First-principles data

formula  case  method  remark  activation barrier (from the adsorbed state) [eV]  transition-state energy (relative to the separated reactants) [eV]  reverse barrier (from the adsorbed products) [eV]  overall barrier (largest rise from any state to a later one, desorption included) [eV]
Si(111) capped by a monolayer of F, one on each topmost Si  etch step (*Si)3Si• + CH2F2(g) → (*Si)3SiF + CH2F(g) (the dangling bond taking F from CH2F2), 1.15 nm² cell  HSE06-D3(BJ)//r²SCAN+rVV10  this method missed its lab check on barriers; its electronic state is in doubt; semilocal DFT tends to lower or remove radicals' barriers  0.91  0.70  1.18  0.91
low-cristobalite SiO$_2$(101) with 4.9 single silanol groups per square nanometre  reaction O-TaCl4* + GeH4 → O-TaHCl3* + GeH3Cl (ligand swap with a co-reactant; following O-H* + TaCl5 → O-TaCl4* + HCl; the grafted Ta is bonded to one O and one OH of the surface), 1.63 nm² cell  r²SCAN+rVV10  not checked against measurements  1.12  0.85  0.35  1.24